Compound  Case  Theory  Remark  Result
yttrium in place of an tungsten atom in amorphous Ni$_{55}$W$_{45}$  site average  PBEsol on r2SCAN geometries  not checked against measurements; a learned potential made the glass; only 1 site gave a value; sites were chosen for an easy hop of the host's atom  solute–vacancy binding energy for an adjacent W vacancy (positive = attraction) 0.81 eV
palladium in place of an tungsten atom in amorphous Ni$_{55}$W$_{45}$  site average  PBEsol on r2SCAN geometries  not checked against measurements; a learned potential made the glass; only 1 site gave a value; sites were chosen for an easy hop of the host's atom  solute–vacancy binding energy for an adjacent W vacancy (positive = attraction) 0.12 eV; migration barrier into a neighboring W vacancy 0.44 eV